Calculated properties

With RPBE on r2SCAN geometries, we obtain for one impact of a neutral 25 eV Ar atom on hydroxylated monoclinic HfO2(-111), with 2.3 terminal OH and 2.3 bridging OH per nm², after adding 3.1 HF per nm² (incident along the normal, aimed at a point 0.1 Å from the highest Hf atom, on a line that passes 0.69 Å from F 0.3 Å above the top and 0.10 Å from Hf 1.6 Å below the top, slab at 0 K, at the moment of the greatest force on the projectile) (remark: not checked against measurements; one trajectory, not a mean) an E_pot relative to the resting slab plus the isolated projectile of 7.93 eV.
With RPBE on r2SCAN geometries, we obtain for one impact of a neutral 15 eV Ar atom on GaN(0001) with θ(Cl) = 3/4 ML, 1 ML being one per top Ga (incident along the normal, on a line that passes 1.42 Å from Cl 1.8 Å above the top and 0.16 Å from Ga 0.1 Å below the top, slab at 0 K, at the moment of the greatest force on the projectile) (remark: not checked against measurements; one trajectory, not a mean) an E_pot relative to the resting slab plus the isolated projectile of 5.33 eV.
Calculations on one impact of a neutral 25 eV Ar atom on Si(111), with one H on each top Si atom, after 5.2 exchanges per nm² of H for Br (incident along the normal, aimed at a point 0.1 Å from the highest Si atom, on a line that passes 0.11 Å from H 1.5 Å above the top and 0.10 Å from Si at the top, slab at 0 K, at the moment of the greatest force on the projectile) with RPBE on r2SCAN geometries (remark: not checked against measurements; one trajectory, not a mean) yield an E_pot relative to the resting slab plus the isolated projectile of 7.55 eV.
With r2SCAN+rVV10 on r2SCAN geometries, we obtain for one impact of a neutral 50 eV Ar atom on clean Cu(100) surface (incident along the normal, on a line that passes 0.95 Å from Cu at the top and 1.75 Å from Cu at the top, slab at 0 K, at the moment of the greatest force on the projectile) (remark: not checked against measurements; one trajectory, not a mean) an E_pot relative to the resting slab plus the isolated projectile of 19.58 eV.
Calculations on one impact of a neutral 25 eV Xe atom on bare W(110) (incident along the normal, aimed at a point 0.1 Å from the highest W atom, on a line that passes 0.10 Å from W at the top and 1.48 Å from W 2.1 Å below the top, slab at 0 K, at the moment of the greatest force on the projectile) with r2SCAN+rVV10 on r2SCAN geometries (remark: not checked against measurements; one trajectory, not a mean) yield an E_pot relative to the resting slab plus the isolated projectile of 15.80 eV.
Calculations on one impact of a neutral 50 eV Ar atom on bare Mo(110) (incident at 75° from the normal, on a line that passes 1.83 Å from Mo at the top and 1.43 Å from Mo at the top, slab at 0 K, at the moment of the greatest force on the projectile) with PBEsol on r2SCAN geometries (remark: not checked against measurements; one trajectory, not a mean) yield an E_pot relative to the resting slab plus the isolated projectile of 3.17 eV.
With RPBE on r2SCAN geometries, we obtain for one impact of a neutral 15 eV Ar atom on a-SiO₂ surface with 4.1 Si-CH₃ moieties per nm² (incident along the normal, on a line that passes 0.98 Å from H 1.2 Å above the top and 1.54 Å from H 1.4 Å above the top, slab at 0 K, at the moment of the greatest force on the projectile) (remark: not checked against measurements; one trajectory, not a mean; a learned potential made the glass) an E_pot relative to the resting slab plus the isolated projectile of 6.03 eV.
With RPBE on r2SCAN geometries, we obtain for one impact of a neutral 5 eV H atom on monolayer graphene in vacuum (incident along the normal, on a line that passes 1.10 Å from C at the top and 1.11 Å from C at the top, slab at 0 K, at the moment of the greatest force on the projectile) (remark: not checked against measurements; one trajectory, not a mean) an E_pot relative to the resting slab plus the isolated projectile of 3.52 eV.
Calculations on one impact of a neutral 5 eV O atom on rearranged configuration of F- and NH-bearing amorphous Si₃N₄ (incident along the normal, on a line that passes 1.77 Å from H 0.7 Å above the top and 1.30 Å from N at the top, slab at 0 K, at the moment of the greatest force on the projectile) with PBEsol on r2SCAN geometries (remark: not checked against measurements; one trajectory, not a mean; a learned potential made the glass) yield an E_pot relative to the resting slab plus the isolated projectile of 0.61 eV.
Calculations on one impact of a neutral 25 eV Ar atom on initially bare TiN(100), after 2.8 exchanges per nm² of N for 3 Cl (incident along the normal, aimed at a point 0.1 Å from the highest Ti atom, on a line that passes 0.10 Å from Ti at the top and 0.09 Å from N 1.9 Å below the top, slab at 0 K, at the moment of the greatest force on the projectile) with r2SCAN+rVV10 on r2SCAN geometries (remark: not checked against measurements; one trajectory, not a mean) yield an E_pot relative to the resting slab plus the isolated projectile of 15.83 eV.
Calculations on one impact of a neutral 15 eV Ar atom on clean Ru(0001) surface (incident along the normal, on a line that passes 0.77 Å from Ru at the top and 1.30 Å from Ru 2.0 Å below the top, slab at 0 K, at the moment of the greatest force on the projectile) with PBEsol on r2SCAN geometries (remark: not checked against measurements; one trajectory, not a mean) yield an E_pot relative to the resting slab plus the isolated projectile of 9.38 eV.
With HSE06 on r2SCAN geometries, we obtain for one impact of a neutral 25 eV Ar atom on hydroxylated α-Al₂O₃ (0001) slab with 15.3 bridging OH per square nanometre (incident along the normal, aimed at a point 0.1 Å from the highest Al atom, on a line that passes 1.63 Å from H 0.8 Å above the top and 1.67 Å from H 0.8 Å above the top, slab at 0 K, at the moment of the greatest force on the projectile) (remark: not checked against measurements; one trajectory, not a mean) an E_pot relative to the resting slab plus the isolated projectile of 14.30 eV.
With r2SCAN+rVV10 on r2SCAN geometries, we obtain for one impact of a neutral 15 eV Ar atom on monolayer of WS2 (incident along the normal, aimed at a point 0.1 Å from the middle of the widest gap between the top atoms, on a line that passes 1.73 Å from S at the top and 1.87 Å from S at the top, slab at 0 K, at the moment of the greatest force on the projectile) (remark: not checked against measurements; one trajectory, not a mean) an E_pot relative to the resting slab plus the isolated projectile of 8.45 eV.